Formula	Symmetry	Case	Functional	Volume [Å³/atom]
monoclinic Sn3Cu2Au	Cm, monoclinic	biaxial ε_∥ = -1.5%, (001) plane	r2SCAN+D3(BJ)	19.4
monoclinic MoW2Zr	P2/m, monoclinic	at 20 GPa	EAM (force field)	15.8